Calculated properties

InSiTe3 [P-31m] | HSE12s | calculated maximum gap around the Fermi energy: 1.015 eV | calculated highest occupied to lowest unoccupied eigenvalue gap: 1.015 eV
ZrSc6S8 [Fm-3m, cubic], chlorine substitutional on sulfur (ClS) (6-fold site), sublattice concentration 1/32 | r²SCAN (remark: doubtful) | ΔE_sub: 1.32 eV
(11-20) Hf4C2AsTe surface [P-6m2, hexagonal], 5.1-Å-thick slab | rev-vdW-DF2 | calculated band gap: 0.00 eV
Rb2PdI6 [Fm-3m], Cs substituting for Rb, 1 in 8 | LDA | ΔE_sub: -0.35 eV
Pt2Tl2O7 pyrochlore, indium substitutional on thallium (InTl), sublattice concentration 1/8 | TM (remark: doubtful: it includes the strain energy of another functional's geometry) | ΔE_sub: -2.13 eV
(10-10) PbAgSm surface [P6_3mc, hexagonal], 4.2-Å-thick slab | PBEsol+SOC | specific surface energy: 0.95 J m⁻²
WSSe [Pmma, orthorhombic], 2D slab, 4 layers thick | PBEsol | ionization potential: 5.01 eV
PbInClI2 [Cmcm, orthorhombic], 2D slab, 3 layers thick | LDA | ionization potential: 5.60 eV
RbPbAs [P63mc], neutral Rb vacancy, 24-atom cell, from the pure elements | r2SCAN+rVV10 | energy of formation: 2.11 eV
Ba2MgPtO6 [Fm-3m], Sn substituting for Mg, 1 in 4 | HSE06 (remark: doubtful: the cells may be in different spin or electronic states, so their differences needn't come from the stated change) | density of states within about 0.4 eV of the Fermi energy: 0.315 states/eV per atom
Ba2Pd3Ga4Sn [C222], La substituting for Ba, 1 in 6 | OFR2 (remark: doubtful: it includes the strain energy of another functional's geometry) | ΔE_sub: -0.70 eV
VTaO4 [C2/m], neutral Ta vacancy, 36-atom cell | PBEsol (remark: doubtful: it relaxed to a cell whose proportions differ from the given one's by over 8%) | net spin magnetic moment per cell: 7 Bohr magnetons | largest local magnetic moment (spin contribution): 1.259 Bohr magnetons
Ca6AuSb2 [P-62m] | PBEsol | min. optical phonon freq. at Γ (imag. as negative): 63.87 1/cm
(010) Al4InAs2Sb3 surface [Cm, monoclinic], 6.4-Å-thick slab | r²SCAN | ionization potential: 5.27 eV
BeCdSe2 [P-4m2], neutral F interstitial, 32-atom cell, from the pure elements | PBEsol | energy of formation: -1.98 eV
Si5Ge2Sn3 [Imm2, orthorhombic], neutral germanium vacancy (VGe) (next to 4 Sn), 30-atom simulation cell | PBEsol | density of states within about 0.4 eV of the Fermi energy: 0.183 states/eV per atom